Calculated properties

BaCO3 [Pnma], (001) surface, 8.9 Å film; MACE-MPA-0+D3(BJ) (machine-learned potential); surface energy σ 0.7 J m⁻²
W$_{3}$Mo$_{2}$ [No. 139], (110) slab, film thickness 6.7 Å; EAM (force field); surface energy σ 2.4 J m⁻²
IrO$_{2}$ [No. 136], (100) slab, film thickness 9.0 Å; DFT-PBE; surface energy σ 2.1 J m⁻²
PdNiSi [No. 189], (10$\bar{1}$0) slab, film thickness 15.8 Å; MACE-MPA-0 (machine-learned potential); surface energy σ 1.7 J m⁻²
ZrTi$_{2}$N$_{3}$ [No. 164], (10$\bar{1}$0) slab, film thickness 8.0 Å; DFT-PBEsol; surface energy σ 2.9 J m⁻²
La$_{3}$Mg [No. 221], (111) slab, film thickness 8.7 Å; DFT-PBEsol; surface energy σ 0.8 J m⁻²
AgCuNiSn [No. 216], (110) slab, film thickness 6.6 Å; DFT (LDA) (remark: doubtful: it includes the strain energy of another functional's geometry); surface energy σ 1.3 J m⁻²
Ti$_{2}$NbN$_{3}$ [No. 71], (010) slab, film thickness 8.6 Å; PET-OMat-S (machine-learned potential); surface energy σ 1.0 J m⁻²
WGeSi [No. 129], (100) slab, film thickness 6.5 Å; PET-MAD-S 1.6 (machine-learned potential); surface energy σ 2.4 J m⁻²
w-InN, (11$\bar{2}$0) slab, film thickness 8.8 Å; DFT-PBEsol; surface energy σ 1.5 J m⁻²
CsCl-type CsH [No. 221], (110) slab, film thickness 10.9 Å; DFT-PBEsol (remark: doubtful: it includes the strain energy of another functional's geometry); surface energy σ 0.2 J m⁻²
CSi$_{7}$ [No. 156], (11$\bar{2}$0) slab, film thickness 7.3 Å; PET-MAD-S 1.6 (machine-learned potential); surface energy σ 1.0 J m⁻²
CaF2-type NiSi$_{2}$, (111) slab, film thickness 15.6 Å; DFT-PBE (remark: doubtful: it includes the strain energy of another functional's geometry); surface energy σ 1.0 J m⁻²
L1₀-ordered AgAu, (101) slab, film thickness 9.6 Å; EAM (force field); surface energy σ 0.9 J m⁻²
TiCrO4 [Cmmm], (010) surface, 9.7 Å film; SevenNet-0 (machine-learned potential); surface energy σ 0.3 J m⁻²
LaAg$_{2}$ [No. 74], (110) slab, film thickness 10.0 Å; DFT-PBE (remark: doubtful: it includes the strain energy of another functional's geometry); surface energy σ 0.9 J m⁻²